First-principles data

Formula  Symmetry  System  Theory  Remark  Result
gaseous CoF(CO)2  -  -  ωB97M-V//ωB97X-D3(BJ)  -  ground-state spin degeneracy 2S+1 3
otherwise H-covered Si(110)  -  band of the antisymmetric deformation of CH3 bonded to Si (2 modes per cell) at the reacting site after the step SiH3CH3(g) → SiH3* + CH3* (at two bonded surface atoms (bare Si and bare Si)), 1.3 nm² cell  DFT (PBEsol)  not checked against measurements; the product may have lower forms  infrared intensity I<sub>⊥</sub> (per cell, field perpendicular to the surface plane) 1.5 km/mol
B atom dissolved interstitially in amorphous Ni<sub>55</sub>W<sub>45</sub>  -  relaxed from the largest voids, mean over sites  PBEsol on r2SCAN geometries  the same calculation in r2SCAN missed its lab check; a learned potential made the glass; single hops understate the barrier to diffusion  minimum migration energy for one hop 1.36 eV
a-InGaZnO (In:Ga:Zn = 2:1:1)  -  O atom (bonded to 1 In, 1 Ga and 1 Zn; 3.94 Å from the defect) at an O vacancy (charge +2; the missing O was bonded to 1 In and 2 Ga; nearest metals Ga at 1.7 Å, Ga at 2.2 Å, In at 2.3 Å, Zn at 3.1 Å and In at 3.3 Å)  r2SCAN meta-GGA  not checked against measurements; a learned potential made the glass; includes a lasting rearrangement of the glass; without the cell's charged background, about 0.2 eV higher per unit of positive charge; with the core hole its sign may differ  initial-state chemical shift of the O 1s binding energy from its mean in the defect-free film -0.09 eV; ΔE<sub>B</sub>(O 1s, initial state) with respect to the same site in the defect-free cell 0.30 eV
α-gallium mononitride  -  scandium-scandium pair (Sc<sub>Ga</sub>–Sc<sub>Ga</sub>), charge 0, atom: N with 4 Ga at 1.96 to 1.98 Å, 3.1 Å from the defect  r2SCAN ΔSCF  such values missed their lab check  N 1s XPS chemical shift relative to the defect-free host 0.10 eV; initial-state term of ΔE<sub>B</sub>(N 1s) (defective minus perfect crystal) 0.17 eV; screening contribution to the N 1s binding-energy shift with respect to the pristine crystal -0.07 eV
orthorhombic nickel monosilicide  Pnma  freestanding 1.11-nm-thick (001)-oriented thin film, 16 atomic layers, both faces Si-terminated and cut 0.59 Å above the next Ni layer, with 5.9 H atoms/nm² adsorbed in an ordered layer on the top face  r2SCAN meta-GGA  -  electronic density of states D(E<sub>F</sub>) per atom of the conducting material 0.352 states/(eV atom)
α-aluminum(III) oxide  -  nitrogen-hafnium pair (N<sub>O</sub>–Hf<sub>Al</sub>), charge +1, spin 1/2, about C1 symmetry, nucleus: N with 3 Al at 1.91 to 2.06 Å and 1 Hf at 2.16 Å, part of the defect and with the most spin  HSE06 hybrid DFT  -  isotropic ¹⁴N hfcc 22.2 MHz; nitrogen-14 anisotropic hyperfine parameter (A∥ − a)/2 37.8 MHz; ¹⁴N NQCC 5.99 MHz; electric field gradient asymmetry parameter 0.12; spin-up minus spin-down electron count in the atom's Voronoi cell 0.816 electrons; site-projected net spin of s character (PAW sphere) 0.018 electrons
tetragonal dititanium nitride  P4<sub>2</sub>/mnm  He<sub>i</sub> diffusion, at the highest saddle for diffusion in three dimensions, He next to 4 Ti and 3 N  r2SCAN meta-GGA  -  lower vibrational energy ħω of He perpendicular to the migration path (host atoms fixed) 102 meV; vibrational quantum of He for the higher of two modes orthogonal to the reaction coordinate (rigid host) 121 meV
amorphous ternary oxide containing gallium and zinc in a mole ratio of 1 to 1  -  Ga atom (with a share of the trapped electrons; neighbours O at 1.87, 1.92 and 1.94 Å; nearest metal Ga at 2.46 Å; 4.96 Å from the defect) at interstitial H (charge -1; as a hydroxyl; nearest metals Zn at 2.4 Å, Zn at 2.5 Å, Ga at 2.6 Å, Ga at 2.8 Å and Zn at 3.0 Å)  r2SCAN meta-GGA  not checked against measurements; a learned potential made the glass; metals trap two of the electrons; includes a lasting rearrangement of the glass; without the cell's charged background, about 0.2 eV higher per unit of positive charge; with the core hole its sign may differ  initial-state chemical shift of the Ga 1s binding energy from its mean in the defect-free film -0.04 eV; ΔE<sub>B</sub>(Ga 1s, initial state) with respect to the same site in the defect-free cell -0.03 eV
free-standing (101) slab of tetragonal (P42/nmc) Hf<sub>0.5</sub>Zr<sub>0.5</sub>O<sub>2</sub> with 6 cation layers  -  indexed on a 3.6 × 3.6 × 5.2 Å cell, Hf and Zr in alternate planes, with 2 H2O taken up on each face, doped with 1 La for Hf and 1 interstitial H per 45 Å² cell, dopants in the middle layers  PBEsol on r2SCAN+rVV10 geometries  not checked against measurements; sensitive to the arrangement of H; its sign can depend on which middle layer the dopants took  Δ(ΔE<sub>vac</sub>) on doping (higher minus lower vacuum-level face of the undoped film) 0.65 eV
protolytic ligand substitution of ReF6(g) with (CH3)2NNH2(g) that produces Re(CH3N(CH3)NH)F5(g) and releases HF(g)  -  -  transition-state theory with Eckart tunneling on ωB97M-V//ωB97X-D3(BJ)  this method missed its lab check on rates; overstated, as the saddle lies below the reactants; strong spin-orbit coupling is left out  log10 k at 100 °C (high-pressure limit, k in cm³ molecule⁻¹ s⁻¹) -13.7; log10 k at 200 °C (high-pressure limit, k in cm³ molecule⁻¹ s⁻¹) -14.2; log10 k at 300 °C (high-pressure limit, k in cm³ molecule⁻¹ s⁻¹) -14.5; log10 k at 400 °C (high-pressure limit, k in cm³ molecule⁻¹ s⁻¹) -14.7
polar orthorhombic (Pca21) Hf<sub>0.5</sub>Zr<sub>0.5</sub>O<sub>2</sub> with Er on 6.25% of the cation sites and compensating vacancies on 1.56% of the O sites  -  clamped to the polar phase's (001) plane at 0% biaxial strain, in its own lowest orientation, one quasi-random Hf15Zr15Er2O63 cell  r2SCAN+rVV10  not checked against measurements  relative energy (polar Pca2_1 film = 0) 0.0 meV per formula unit
diamond-cubic Ge  Fd-3m  vacancy of Ge next to interstitial F, at the measured lattice, charge 0, spin 1/2, about Cs symmetry, nucleus: Ge with 4 Ge at 2.44 to 2.46 Å, 4.03 Å from the atom with the most spin, mean of 2 alike  r2SCAN on HSE06 geometries  sensitive to the k-mesh; the isotropic part lacks core polarization  isotropic hyperfine coupling A<sub>iso</sub> of the ⁷³Ge nucleus -17.7 MHz; ⁷³Ge axial hyperfine parameter b (defined by A∥ = a + 2b) -1.81 MHz
N vacancy with added H near the Al<sub>2</sub>O<sub>3</sub>/GaN(0001) interface  -  1.5 Å into the GaN from interface 1, the Ga face, (0001), of GaN against Al2O3  r2SCAN meta-GGA  one site in one model; one charge is only metastable; the passivant doesn't stay bonded at the defect; includes a wider rearrangement of the stack; its depth differs with its charge; the same calculation in HSE06 missed its lab check  energy of the +3/+2 transition level relative to the valence-band edge of GaN -0.13 eV; energy of the +2/+1 transition level relative to the valence-band edge of GaN 2.77 eV
amorphous HfO<sub>2</sub> on an amorphous In<sub>3</sub>GaZn<sub>2</sub>O<sub>8</sub> substrate  -  O atom (bonded to 1 H at 0.97 Å and 2 Hf at 2.18 to 2.25 Å; bonded to the added H; 1.2 Å into the amorphous HfO2 from the interface) at an O vacancy with added H (charge +3; 0.3 Å into the amorphous HfO2 from the interface) in a stack  HSE06 ΔSCF  atoms' shifts narrowly missed their lab check; one small model of the interface; includes a wider rearrangement of the stack; atoms move off their sites; the passivant doesn't stay bonded at the defect  ΔE<sub>B</sub>(O 1s) referenced to the average line position inside the a-HfO<sub>2</sub> layer without the defect 1.84 eV
beta-gallium sesquioxide  C2/m  magnesium-beryllium pair (Mg<sub>Ga</sub>–Be<sub>Ga</sub>), in its lowest form at each charge  r2SCAN meta-GGA  the supercell may bias an open shell's anisotropy; not checked against measurements  lowest principal value of the elastic dipole tensor for q = -1, E<sub>F</sub> = E<sub>VBM</sub> (positive = expansive) -7.8 eV; second-largest principal value of the elastic dipole tensor P<sub>ij</sub> at q = -1 with the Fermi level at the valence band edge (positive sign for expansion) -4.1 eV; P<sub>1</sub> in the -1 charge state for E<sub>F</sub> = E<sub>v</sub> (elastic dipole principal values ordered P<sub>1</sub> ≥ P<sub>2</sub> ≥ P<sub>3</sub>, positive for dilatation of the crystal) -1.2 eV
hydroxylated m-HfO<sub>2</sub>(001) at a bridging OH coverage of 7.6 nm⁻²  -  surface Hf atom (bonded to 5 O, and to F of the adsorbate; 1.2 Å below the adsorbate-free surface's top heavy atom) beside reacted MoF6 (split into F5MoO (with O from the slab, on Hf) and F (on Hf)), coverage 0.95 per nm²  PBEsol ΔSCF on r2SCAN+rVV10 geometries  its lab check passed, but had no case like this; other products may be lower; less sure for a transition metal in a compound  binding energy offset of the hafnium 4f7/2 photoemission peak from the substrate's own peak 0.61 eV
monoclinic indium gallium zinc oxide  P2/m  magnesium-lithium pair (Mg<sub>Zn</sub>–Li<sub>Zn</sub>), Ga and Zn ordered in rows, charge 0, spin 1/2, about C1 symmetry, nucleus: O with 1 Ga at 1.91 Å, 1 Li at 2.03 Å and 1 Zn at 2.03 Å, with the most spin  r2SCAN on HSE06 geometries  -  C<sub>Q</sub>(¹⁷O) -11.4 MHz; spin-up minus spin-down electron count in the atom's Voronoi cell 0.734 electrons
clean, distorted cubic TaN(100) surface  -  Si atom (bonded to 2 H and N, and to N of the surface) of intact adsorbed trisilylamine, coverage 0.65 per nm²  r2SCAN ΔSCF on r2SCAN+rVV10 geometries  its lab check passed, but had no case like this; the thin slab distorts; the surface is metastable, as it has a lower form; the slab is probably too thin, so it may be 0.4 eV off; at best metastable, as a reacted form is lower; a bond of the surface opens  E<sub>B</sub>(Si 2p3/2) (E<sub>F</sub> = 0, calibrated to one experimental line) 101.59 eV
hydroxylated α-cristobalite SiO<sub>2</sub>(101) (single silanols, 4.9 OH/nm²)  -  reaction O-ZrCl(OH)2* + H2O → O-Zr(OH)3* + HCl (co-reactant's ligand exchange; following O-H* + ZrCl4 → O-ZrCl3* + HCl and then O-ZrCl3* + H2O → O-ZrCl2(OH)* + HCl and then O-ZrCl2(OH)* + H2O → O-ZrCl(OH)2* + HCl; the grafted Zr is bonded to one O and one OH of the surface), 1.63 nm² cell  rev-vdW-DF2//r2SCAN+rVV10  not checked against measurements  reactant adsorption energy (negative if bound) -0.68 eV; final-state energy with the by-product desorbed, referenced to the isolated reactants 0.35 eV; E(adsorbed products before desorption) − E(separated reactants) -0.02 eV; gaseous product desorption energy 0.36 eV
hexagonal tungsten monocarbide  P-6m2  Cd impurity, rich limits set by the pure elements or spontaneous vacancies, ignoring other compounds  r2SCAN meta-GGA  this method missed its lab check  equilibrium E<sub>a</sub> for W-vacancy-assisted diffusion from the ground-state site, W-rich 9.80 eV; equilibrium activation energy for diffusion by the W vacancy mechanism, relative to its most stable site (C-rich limit) 9.34 eV
trigonal yttrium oxide fluoride  -  carbon on the yttrium site (C<sub>Y</sub>)  HSE06 hybrid DFT  the carriers may be the host's own; a charge may not be stable; a further charge may be stable; this method missed its lab check  lowest stable defect charge state -5 e
the aqueous conversion of [Ce(SO4)(H2O)7]²⁺ (tricapped trigonal prismatic, singlet, ligand bound by 2 sulfuryl O) to [Ce(SO4)(H2O)6]²⁺ (dodecahedral, singlet, ligand bound by 2 sulfuryl O)  -  balanced by liquid water; ligand, in any protonation state: sulfate  PBE0-D3(BJ)/SMD//B3LYP-D4 with no outer waters  not checked against measurements  standard Gibbs energy change (ΔG°, 25 °C) 1.6 kJ/mol
cleavage of the Si-N bond in SiF<sub>3</sub>-NHSi(NH<sub>2</sub>)<sub>3</sub> (a Si3N4 model cluster) by aqueous F⁻  -  3 further explicit waters, etchant at 1 mol/L, associative path  ωB97M-V/C-PCM//B3LYP-D4  this method missed its lab check  relative Gibbs energy of the pre-reactive complex (25 °C, separated reactants as zero) 29.6 kJ/mol; ΔG‡(TS1) vs. separated reactants (Si–F formation, 25 °C) 45.9 kJ/mol; G<sub>rel</sub> of the 1st intermediate (adduct, T = 25 °C, referenced to separated reactants) -22.0 kJ/mol; Gibbs energy at 25 °C of the second transition state, where the silicon–oxygen bond forms, referenced to infinitely separated reactants 14.6 kJ/mol; Gibbs free energy of the second intermediate (adduct) relative to the separated reactants at 25 °C 9.5 kJ/mol; relative Gibbs energy of the third transition state (hydrogen transfer, 25 °C, separated reactants = 0) 13.3 kJ/mol